Computed values

Q: What does DFT-PBE give for neutral $\mathrm{W_{Al}}$ (site 2 of 5) in WMoAl$_{10}$ (P312) (36-atom cell, from the pure elements)?
A: The defect formation energy is 0.97 eV.

Task: estimate the MACE-MPA-0+D3(BJ) (machine-learned potential) result for neutral $\mathrm{V_{Zn}}$ (site 4 of 4) in MgZn$_{4}$O$_{5}$ (R3m) (30-atom cell, from the pure elements).
Answer: defect formation energy 5.12 eV

Task: estimate the BLYP result for neutral $\mathrm{V_{Si}}$ in beta-trisilicon tetranitride (28-atom cell, Si-rich) (remark: doubtful: it includes the strain energy of another functional's geometry).
Answer: defect formation energy 10.76 eV

Q: What does MACE-MPA-0 (machine-learned potential) give for neutral $\mathrm{V_{Au}}$ in PdAu (R$\bar{3}$m) (32-atom cell, Pd-rich)?
A: The defect formation energy is 0.93 eV.

Task: estimate the LAK result for neutral $\mathrm{Li_{i}}$ in zinc blende aluminium arsenide (54-atom cell, Al-rich) (remark: doubtful: it includes the strain energy of another functional's geometry).
Answer: defect formation energy 0.96 eV

Q: What does SCAN give for neutral $\mathrm{Si_{Ge}}$ (site 1 of 3) in Ge$_{3}$Si$_{3}$N$_{8}$ (Cc) (28-atom cell, from the pure elements) (remark: doubtful: it includes the strain energy of another functional's geometry)?
A: The defect formation energy is -2.42 eV.

Q: What does WC give for neutral $\mathrm{V_{N}}$ (next to 4 Hf and 2 Ti) in HfTiN (Cmmm) (24-atom cell, from the pure elements) (remark: doubtful: it includes the strain energy of another functional's geometry)?
A: The defect formation energy is 4.54 eV.

Q: What does DFT-r2SCAN give for neutral $\mathrm{Al_{Ga}}$ (site 2 of 5) in Ga$_{5}$AlPAs$_{5}$ (Pm) (24-atom cell, from the pure elements) (remark: doubtful: it includes the strain energy of another functional's geometry)?
A: The defect formation energy is -0.38 eV.

Q: What does PET-OMat-S (machine-learned potential) give for neutral $\mathrm{V_{Hf}}$ in Hf$_{2}$CoCu (P4/mmm) (32-atom cell, from the pure elements)?
A: The defect formation energy is 1.85 eV.

Q: What does DFT-r2SCAN give for a neutral Al vacancy (site 4 of 4) in Co3Al8 (C2/m) (33-atom cell, Co-rich) (remark: doubtful: it includes the strain energy of another functional's geometry)?
A: The defect formation energy is -0.06 eV.

Q: What does SCAN give for neutral $\mathrm{Se_{Mo}}$ in MoSSe (P$\bar{3}$m1) (24-atom cell, from the pure elements) (remark: doubtful: it includes the strain energy of another functional's geometry)?
A: The defect formation energy is 5.88 eV.

Q: What does DFT-PBEsol give for neutral $\mathrm{V_{S}}$ in a sheet of tungsten(IV) sulfide (36-atom cell, S-rich)?
A: The defect formation energy is 3.06 eV.